First-principles data

Calculations on tetragonal Rb2HI (space group #123) with RPA@r²SCAN (remark: doubtful: the cell and its end members may not have kept one structure) yield a RbI–RbH mixing energy (Fm-3m endmembers as reference) of 116.6 meV/atom.